Computed values

Compound & Symmetry & System & Functional & Remark & Result \\
\hline
(110)-oriented CaYPt$_2$ surface & #123 & 7.3 Å thick layer & vdW-DF-C09 & doubtful & electronic density of states near the Fermi level (within about 0.2 eV) 0.565 states/eV per atom \\
Mg$_3$AgCu$_2$ & #123 & - & TASK & - & electronic density of states near the Fermi level (within about 0.2 eV) 0.286 states/eV per atom \\
Ta$_4$PtNi & - & (101)-oriented slab, t ≈ 8 Å, outermost Ni atoms replaced with Co & hybrid DFT (HSE06) & - & electronic density of states near the Fermi level (within about 0.2 eV) 0.655 states/eV per atom \\
VCuAl & - & (001)-oriented slab, t ≈ 8 Å, outermost Cu atoms replaced with Au & DFT (r2SCAN) & - & electronic density of states near the Fermi level (within about 0.2 eV) 0.664 states/eV per atom \\
LaCrAs$_2$ & - & (11$\bar{2}$0)-oriented slab, ~8 Å thick, indexed on the ordered crystal's axes & DFT (r2SCAN) & - & electronic density of states near the Fermi level (within about 0.2 eV) 0.317 states/eV per atom; spin polarisation near the Fermi level 50.39 %; largest on-site spin moment 3.404 μB \\
(0001)-oriented D019 La$_3$Al surface & - & 5.4 Å thick layer & DFT (r2SCAN) & - & electronic density of states near the Fermi level (within about 0.2 eV) 1.244 states/eV per atom \\
(110)-oriented Ti$_5$Ni$_3$ surface & #123 & 10.5 Å thick layer & DFT (r2SCAN) & - & electronic density of states near the Fermi level (within about 0.2 eV) 1.065 states/eV per atom \\
(010)-oriented Au$_2$Ag$_3$ surface & #43 & 10.5 Å thick layer & hybrid DFT (HSE06) & doubtful: a label or description may not fit the structure that was computed & electronic density of states near the Fermi level (within about 0.2 eV) 0.241 states/eV per atom \\
(11$\bar{2}$0)-oriented Co$_2$PdNi surface & #187 & 3.8 Å thick layer & hybrid DFT (HSE06) & doubtful: the cells may be in different spin or electronic states, so their differences needn't come from the stated change & electronic density of states near the Fermi level (within about 0.2 eV) 0.229 states/eV per atom; spin polarisation near the Fermi level -7.92 %; largest on-site spin moment 2.292 μB \\
(010)-oriented Sc$_5$TiAs$_6$ surface & #12 & 5.7 Å thick layer & hybrid DFT (HSE06) & - & electronic density of states near the Fermi level (within about 0.2 eV) 0.390 states/eV per atom \\
(110)-oriented RuRhAlSi surface & #216 & 4.2 Å thick layer & HSE12s & doubtful & electronic density of states near the Fermi level (within about 0.2 eV) 0.393 states/eV per atom \\
AuCuSnBi & P3m1 & (11-20) surface, 6.5 Å film & DFT (LDA) & - & electronic density of states near the Fermi level (within about 0.2 eV) 0.513 states/eV per atom \\